crystal; case; functional; remark; result
gas-phase abstraction TS for Ga(CH3)3 + Cl → Ga(CH2)(CH3)2 + HCl; doublet PES; ωB97X-D3(BJ); -; "modulus of the imaginary frequency ω‡ 134 cm^-1; length of the additional Ga-Cl bond between the two reactants 2.76 Å; Ga–Cl Mayer BO (additional inter-reactant bond) 0.27; sum of Hirshfeld charges on the atoms of the first reactant 0.14 e; net unpaired spin population on the atoms from the first reactant 0.79"
perovskite CaTiO3:Al,Nb (1 Al_Ti + 1 Nb_Ti per 8 f.u.); most stable ordering identified (P-1), optimized at zero stress; DFT (PBEsol); not checked against measurements; "ω_min of the optical phonons at Γ (40-atom cell, nonanalytic term excluded) 51 cm^-1; frequency of the highest zone-center optical mode (40 atoms per cell, no LO/TO splitting) 822 cm^-1"
single-silanol-terminated (101) surface of α-cristobalite SiO2 with a hydroxyl density of 4.9 nm⁻²; "etch step (*O)2GeF2 + H2O(g) → (*O)GeF2(OH) + *OH (H2O breaking the Ge-O back bond; once the site has reacted with 1 HF; Ge in place of the reacting Si atom), in-plane cell area of 1.63 nm²"; transition-state theory on RPBE//r2SCAN+rVV10; r2SCAN+rVV10 missed its lab check on barriers; "log10 of the forward rate per vacant site (s⁻¹) from the gas at a reactant partial pressure of 1 Torr and 25 °C -10.5; log10 of the forward rate per vacant site (s⁻¹) from the gas at a reactant partial pressure of 1 Torr and 250 °C -5.5; log10 of the forward rate per vacant site (s⁻¹) from the gas at a reactant partial pressure of 1 Torr and 600 °C -2.8"
the reaction CH3NC(CH3)NC* → CH2NC(CH3)NC* + H* on Ir(111); -; RPBE//rev-vdW-DF2; not checked against measurements; reaction energy E_rxn, non-interacting separate adsorbates -0.22 eV